Calculations on MgInCrO$_{4}$ [P4$_{1}$22, no. 91] with r2SCAN+U yield an In quadrupolar coupling magnitude of 84.9 MHz, a highest nuclear quadrupole resonance frequency of indium of 14.0 MHz, a principal EFG component V$_{zz}$ at the Cr site of -0.50 ×10²¹ V/m², a quadrupole asymmetry parameter for chromium of 0.29, a Cr quadrupolar coupling magnitude of 1.82 MHz and a highest nuclear quadrupole resonance frequency of chromium of 0.922 MHz.
Calculations on Cl6Cs2KPu [No. 14] with r2SCAN+U yield a saturation magnetic polarisation J$_{s}$ of 0.16 T.